At the HSE06 level, Pt5Pd3 [P4/mmm] shows a calculated bandgap of 0.00 eV. At the HSE06 level, magnesium indium telluride [Ama2] shows a calculated bandgap of 1.31 eV. According to OFR2, LiRuO2 [Pnnm] has a calculated bandgap of 0.00 eV. At the HISS level, the (010) surface plane of HgZn3STe3 [Amm2] (8.5 Å thick layer) shows a calculated bandgap of 1.37 eV. According to HISS, Ag2GaBS4 [I-4] has a calculated bandgap of 3.38 eV. At the HSE06 level, a film, in (001) orientation, of MgZrSb (film thickness ~7 Å, plane indexed on the ordered lattice, Zn replacing the outermost Mg atoms) shows a calculated bandgap of 0.00 eV. According to HSE06, CoRhZnB [P21] has a calculated bandgap of 0.00 eV. At the HSE06 level, the (100) surface plane of CaMg2Zn9 [C2/m] (12.7 Å thick layer) shows a calculated bandgap of 0.00 eV. According to HSE06, Li2HgSnS3Te [Cm] has a calculated bandgap of 1.86 eV. According to BLYP, the (101) surface plane of MnFe4Ni5 [P4/m] (8.9 Å thick layer) has a calculated bandgap of 0.00 eV. At the HSE06 level, the (100) surface plane of ZrInTe [I4/mmm] (4.0 Å thick layer) shows a calculated bandgap of 0.00 eV. According to HSE06, a film, in (100) orientation, of Mg3La2Pd2 (slab thickness of about 14 Å, surface indexed in the ordered cell) has a calculated bandgap of 0.00 eV.